NbReTe4 [P-6m2]
functional: LDA
N(E) within ~0.2 eV of EF: 0.822 states/eV per atom

IrPd₃Si₄ [Pm]
functional: PBEsol
N(E) within ~0.2 eV of EF: 0.238 states/eV per atom

TiNi2Zn [Fm-3m]
functional: LAK
N(E) within ~0.2 eV of EF: 0.732 states/eV per atom
average Fermi velocity: 3.726 10⁵ m/s

VNbCP [R3m]
functional: LDA
N(E) within ~0.2 eV of EF: 0.570 states/eV per atom
average Fermi velocity: 3.526 10⁵ m/s